Computed values

harmonic transition-state theory on r2SCAN+rVV10//rev-vdW-DF2 run on loss of one O atom from adsorbed CF2O to the Rh(100) surface, leaving CF2* and O* (remark: the same calculation in rev-vdW-DF2 missed its lab check on barriers) finished: lg(k_fwd/s⁻¹) at 200 °C = 2.7, lg(k_fwd/s⁻¹) at 300 °C = 4.5, lg(k_fwd/s⁻¹) at 400 °C = 5.8, log10 of the backward rate constant in site⁻¹ s⁻¹ at 300 °C and unit coverages = 2.5, log10 of the probability of reaction per surface impingement from the gas at 300 °C = -3.2